Simulation summary

We ran DFT (r2SCAN) on Bi$_{2}$AuPd (space group P$\bar{3}$m1) and found that its v$_{F}$,rms is 0.97 ×10⁶ m/s, its Allen–Dynes logarithmically averaged phonon energy is 7.0 meV, its λ-weighted rms phonon frequency √⟨ω²⟩ is 8.5 meV, its Eliashberg function moment 2∫ω α²F(ω) dω is 40 meV², its phonon energy ħω where cumulative λ(ω) reaches λ/2 is 7.2 meV and its phonon cutoff energy is 21 meV.

We ran r2SCAN+SOC on conduction electrons in TiMgCu$_{2}$Se$_{4}$ (space group I$\bar{4}$2m) (remark: The undoped crystal's own electrons and holes change the coefficient by 10 μV/K or more up to 10¹⁹ per cm³ at 900 K, and the second set's often at heavier doping and lower temperature too. Those values hang on the gap, and on giving electrons and holes the same relaxation time. r2SCAN usually makes a gap too narrow. HSE06 gives these bands a gap of 1.71 eV) and found that its maximum PF/τ at room temperature is 7.6 ×10¹⁰ W/(m K² s), its maximum PF/τ at 600 K is 20 ×10¹⁰ W/(m K² s) and its maximum PF/τ at 900 K is 28 ×10¹⁰ W/(m K² s).

When YBa$_{4}$SbO$_{8}$ (space group Cmmm) is calculated with DFT (r2SCAN) (remark: has imaginary modes), the min. phonon freq. (imag. as negative) is -46 cm⁻¹ and the largest phonon frequency in the Brillouin zone is 744 cm⁻¹.

We ran r2SCAN+rVV10 on TiBa$_{4}$P$_{4}$ (space group P$\bar{4}$3n) (calculated at 300 K) and found that its Λ$_{median}$ of heat-carrying phonons is 120 nm, its median group velocity of heat-carrying phonons is 2.0 km/s and its median heat-carrier lifetime is 47 ps.